r2SCAN+rVV10 gives Ba3CaU2S9 (P-3m1, #164) a me* of 4.10 m0.

r2SCAN+rVV10 gives Bi3AlS6 (Cmc21) a me* of 0.44 m0.

r2SCAN meta-GGA predicts that strontium yttrium tantalate (C2/m, #12) has a me* of 0.78 m0.

r2SCAN meta-GGA gives K3MoO3(PO4) (C2/m, #12) a me* of 6.70 m0.

r2SCAN meta-GGA gives BaBiO2Cl (Cmcm, #63) a me* of 0.90 m0.

r2SCAN meta-GGA predicts that BaGaPO (P3m1) has a me* of 0.30 m0.

r2SCAN+U gives SrCa3Mn3TiO12 (Amm2, #38) a me* of 0.43 m0.

r2SCAN meta-GGA gives neodymium oxysulfide (P-3m1, #164) a me* of 0.67 m0.